{"compound": "GeInP", "space_group": "#31", "method": "DFT-r2SCAN", "electronic contribution to the dielectric constant from r2SCAN": 12.18}